Computed values

amorphous ternary oxide containing indium and gallium in a mole ratio of 3 to 1, In atom (neighbours O at 2.06, 2.13, 2.14 and 2.32 Å; H at 1.95 Å; nearest metal In at 3.33 Å; 1.95 Å from the defect) at interstitial H (charge -1; as H on metal; nearest metals In at 2.0 Å, In at 2.1 Å, In at 2.1 Å, In at 2.4 Å and In at 4.0 Å) by HSE06 on r²SCAN geometries (remark: such values missed their lab check, which had only other elements; a learned potential made the glass; usually not the lowest form at this charge; the sign means little, as η is near 1) → ¹¹⁵In C_Q -367 MHz, EFG tensor asymmetry 0.89